Simulation summary

LuPtSn (P31m, trigonal), neutral Sn$_\text{Pt}$ center (next to 3 Lu and 6 Sn), 27-site supercell
functional: HISS
DOS near E$_{F}$ (about ±0.4 eV): 0.223 states/eV per atom

Sc4FeCo3, (100) film, about 9 Å thick ({110} on the underlying cubic axes), with Ir for the outermost Co
functional: PBEsol
work function φ: 4.21 eV